NaAgClBr (space group No. 160) was studied in DFT (PBE), where its lowest ω_opt(Γ) (< 0 if imaginary) equals 56.41 cm^-1. AgCu₃O₂ (space group No. 166) was studied in DFT (PBE), where its lowest ω_opt(Γ) (< 0 if imaginary) equals 82.05 cm^-1. Within DFT (PBE), Mn₇FeNi₈ (space group No. 69) is found to have a lowest ω_opt(Γ) (< 0 if imaginary) of 49.98 cm^-1. GaB₂P₃ (space group No. 119) was studied in PET-OMAD-S (machine-learned potential), where its lowest ω_opt(Γ) (< 0 if imaginary) equals 130.7 cm^-1. Within DFT (PBE), Ca₄BiAs (space group No. 107) (at 1.5 GPa) is found to have a lowest ω_opt(Γ) (< 0 if imaginary) of 69.80 cm^-1. CuAu-ordered InGaSb₂ (space group No. 115) (-0.5% biaxial strain in the (001) plane) was studied in CHGNet 0.3.0 (machine-learned potential), where its lowest ω_opt(Γ) (< 0 if imaginary) equals 38.28 cm^-1. Within r2SCAN meta-GGA, YAu₂Cd (space group No. 225) is found to have a lowest ω_opt(Γ) (< 0 if imaginary) of 64.19 cm^-1. MgAuSn (space group No. 216) (on the lattice of MgCuSn) was studied in PET-OMAD-S (machine-learned potential), where its lowest ω_opt(Γ) (< 0 if imaginary) equals 173.0 cm^-1. LiScHf₂O₆ (space group No. 25) was studied in MACE-MPA-0 (machine-learned potential), where its lowest ω_opt(Γ) (< 0 if imaginary) equals -156.1 cm^-1. TaNbAsP (space group No. 44) was studied in PET-OMat-S (machine-learned potential), where its lowest ω_opt(Γ) (< 0 if imaginary) equals 134.4 cm^-1. Zn₂Hg₂SeSTe₂ (space group No. 25) was studied in SevenNet-0 (machine-learned potential), where its lowest ω_opt(Γ) (< 0 if imaginary) equals 27.77 cm^-1. Within r2SCAN meta-GGA, tetragonal CsO₂ (space group No. 139) (-3.6% biaxial strain in the (001) plane) is found to have a lowest ω_opt(Γ) (< 0 if imaginary) of 156.1 cm^-1. Within DFT (PBEsol), Sc₂InGaO₆ (space group No. 146) is found to have a lowest ω_opt(Γ) (< 0 if imaginary) of 161.3 cm^-1. Within GFN1-xTB (tight binding), GeSi₃ (space group No. 11) is found to have a lowest ω_opt(Γ) (< 0 if imaginary) of 62.38 cm^-1. Al₃P₂As (space group No. 156) was studied in DFT (PBEsol), where its lowest ω_opt(Γ) (< 0 if imaginary) equals 74.97 cm^-1 and its average ε∞ equals 8.709. alpha-PbO (-1% biaxial strain in the (001) plane) was studied in DFT-LDA, where its lowest ω_opt(Γ) (< 0 if imaginary) equals 91.38 cm^-1. Within DFT-LDA, HgZnSSe (space group No. 160) (+1% biaxial strain in the (0001) plane) is found to have a lowest ω_opt(Γ) (< 0 if imaginary) of 32.24 cm^-1. Within r²SCAN+rVV10, theta-Al₂O₃ is found to have a lowest ω_opt(Γ) (< 0 if imaginary) of 198.5 cm^-1. Sc₂InN₃ (space group No. 164) (+1.2% biaxial strain in the (0001) plane) was studied in DFT (PBE), where its lowest ω_opt(Γ) (< 0 if imaginary) equals 110.8 cm^-1. LiMg₆GaO₈ (space group No. 123) (+2% uniaxial strain along [110]) was studied in DFT (PBE), where its lowest ω_opt(Γ) (< 0 if imaginary) equals 116.0 cm^-1, its average ε∞ equals 3.457 and its direction-averaged n(0) equals 1.859. Cs₂LiOs₂O₆ (space group No. 148) was studied in SevenNet-l3i5 (machine-learned potential) (remark: doubtful: it relaxed to a cell whose proportions differ from the given one's by over 8%), where its lowest ω_opt(Γ) (< 0 if imaginary) equals 31.34 cm^-1. Mg₆ZnSe₇ (space group No. 166) was studied in MACE-MPA-0 (machine-learned potential), where its lowest ω_opt(Γ) (< 0 if imaginary) equals 37.03 cm^-1. Within r2SCAN meta-GGA, cubic Ag₂O (space group No. 224) (+1.2% shear strain between [001] and [110]) is found to have a lowest ω_opt(Γ) (< 0 if imaginary) of 44.72 cm^-1. Within SevenNet-l3i5 (machine-learned potential), TaNbMo₂ (space group No. 10) is found to have a lowest ω_opt(Γ) (< 0 if imaginary) of 109.1 cm^-1.